Computed values

LDA on r2SCAN+rVV10 geometries run on free-standing (100) slab of polar orthorhombic (Pca21) Hf0.5Zr0.5O2 with 6 cation layers, polar axis c, Hf and Zr in alternate planes, 1×2 cell, bare, doped with 1 Mg for Hf and 1 O vacancy per 51 Å² cell, dopants in the middle layers (remark: not checked against measurements; the doped film is only metastable; includes a rearrangement of a face) finished: solution energy (taking up rock-salt MgO and giving off monoclinic HfO2) = 1.429 eV per Mg
r2SCAN+rVV10 run on isolated slab of 8 cation layers cleaved from bulk α-Al2O3 (corundum, R-3c) along the (01-12) plane, indexed on a 4.8 × 4.8 × 13.0 Å cell, 2×2 cell, bare, doped with 2 Mg for Al and 1 O vacancy per 97 Å² cell, dopants in the middle layers (remark: not checked against measurements) finished: solution energy (taking up rock-salt MgO and giving off corundum) = 1.666 eV per Mg, magnitude of the change on doping in the vacuum-level step = 0.28 eV